| Crystal | Symmetry | Functional | Frequency of the most intense IR-active phonon [cm^-1] | Integrated molar absorption coefficient of the strongest IR band [km/mol] | sum of IR intensities [km/mol] | ωLO,max [cm^-1] |
|---|---|---|---|---|---|---|
| Al9CrO18B2 | P1 | r2SCAN+U and HSE06 | 1278 | 1495 | 23697 | 1433 |
| SrAgInF6 | P42nm | r²SCAN | 421 | 345 | 1838 | 512 |
| Zn2NCl | Pna2_1 | r²SCAN | 726 | 324 | 1382 | 765 |
| BaNbO2(AsO4) | P21/c | r²SCAN | 689 | 932 | 6894 | 927 |
| Pd3Cs2Se4 | Fmmm | r2SCAN+rVV10 and r2SCAN | 231 | 71.0 | 321 | 249 |
| Mo2BaF8 | Immm | r2SCAN+U and HSE06 | 513 | 960 | 3069 | 622 |
| Co2SrF6 | P-31m | r2SCAN+U and HSE06 | 357 | 1105 | 1891 | 486 |
| V3WP6O24 | P1 | r2SCAN+U and HSE06 | 876 | 5131 | 61493 | 1268 |
| BiLaO4 | C2/c | r²SCAN | 459 | 799 | 4722 | 635 |
| Hf7TiO16 | P1 | r²SCAN | 260 | 2398 | 26737 | 801 |
| Sr3Ga2As4 | C2/c | r2SCAN+rVV10 and r2SCAN | 221 | 419 | 2571 | 256 |
| C12H12GdNaO12 | C2221 | r2SCAN+rVV10 and HSE06 | 2912 | 7411 | 24660 | 3723 |
| ZnCuAgSiTe4 | I-4 | r2SCAN+rVV10 and r2SCAN | 321 | 493 | 1117 | 351 |
| RuYO4 | P2_1/c | r2SCAN and HSE06 | 423 | 1521 | 10423 | 779 |
| SnZnBaS4 | Fdd2 | r2SCAN+rVV10 and r2SCAN | 335 | 186 | 1948 | 392 |
| CaNi3(CO3)4 | R32 | r2SCAN+U and HSE06 | 1411 | 8091 | 15921 | 1614 |
| InMnO3 | P6_3cm | r2SCAN+U and HSE06 | 320 | 1718 | 4539 | 738 |
| kesterite-type SnZnCu2S4 | - | r²SCAN | 248 | 498 | 1754 | 358 |
| GaAsO4 | C222_1 | r²SCAN | 855 | 738 | 3236 | 967 |
| VSrF5 | C2/c | r2SCAN+U and HSE06 | 546 | 758 | 2235 | 685 |
| InCa3N3 | Cmcm | r²SCAN | 472 | 2399 | 6882 | 608 |
| WLuO4Cl | P-1 | r²SCAN | 910 | 1274 | 4925 | 1008 |
| C7H3N2O6Rb | C2/c | r2SCAN+rVV10 and r2SCAN | 1338 | 1046 | 4558 | 3220 |
| Hf2O(PO4)2 | Cmce | r²SCAN | 906 | 2404 | 14484 | 1302 |
| ZrMnF6 | R-3 | r2SCAN+U and HSE06 | 490 | 1448 | 2986 | 635 |
| MnZnAg2O4 | P2/m | r2SCAN+U and HSE06 | 443 | 1252 | 5152 | 679 |
| CoS2O6F2 | P-3 | r2SCAN+U+rVV10 and HSE06 | 1237 | 3445 | 5441 | 1339 |
| NiZnCuF6 | P4_2nm | r2SCAN+U and HSE06 | 435 | 752 | 2007 | 553 |
| InGd3O6 | R-3 | GGA-PBEsol | 316 | 1880 | 7908 | 583 |
| Sr6HfO8 | Fm-3m | r²SCAN | 275 | 4856 | 9827 | 515 |
| TmSeO3F | P2_1/c | r²SCAN | 749 | 589 | 3256 | 876 |
| FeBa2O3F | P4/nmm | r2SCAN+U and HSE06 | 286 | 2217 | 4715 | 615 |